Computed values

Compound  Space group  System  Method  Result
Ge4SSe3  Pm, monoclinic  -  rev-vdW-DF2  mean interatomic distance between germanium and its 3 nearest neighbouring atoms 2.569 Å
Si4C2SnGe  Pm  3 + 3 superlattice  DFT (PBE)  mean interatomic distance between germanium and its 3 nearest neighbouring atoms 2.108 Å; mean interatomic distance between tin and its 3 nearest neighbouring atoms 2.224 Å
SnGeSeS  Pm  2 + 2 superlattice  rev-vdW-DF2  mean interatomic distance between germanium and its 3 nearest neighbouring atoms 2.552 Å; mean interatomic distance between tin and its 3 nearest neighbouring atoms 2.728 Å